Calculated properties

formula	symmetry	functional	result
Mn1 O6 Se2	P2_1/c	r2SCAN+rVV10	largest atomic moment 2.47 μB; magnetisation 0.00 T; lead of parallel spins over the best other order -1 meV per magnetic atom
Pb2MgF6	Imm2	HSE06	calculated band gap 6.17 eV
B2 Be1 O7 Y2	P-42_1m	r²SCAN	energy of formation -3.30 eV/atom
Na3 Ni1 O3	C2/m	r²SCAN	density 3.17 g/cm³; energy above competing phases 30 meV/atom; cohesive energy 3.70 eV/atom
Ir1 La1	Pm-3m	PBE	density 11.82 g/cm³; cohesive energy 6.34 eV/atom; states at Fermi level 0.50 per eV per atom
Ga1 O6 W1 Y1	P312	r²SCAN	net moment 0.00 μB/atom
BaSe	Cmcm	the Wannier-Mott model (on r2SCAN's masses and permittivity)	calculated binding energy of the exciton that the optical gap counts 0.10 eV
Na3 Po2 Se4 Y3	R3m	r2SCAN+rVV10	calculated least direct gap 1.94 eV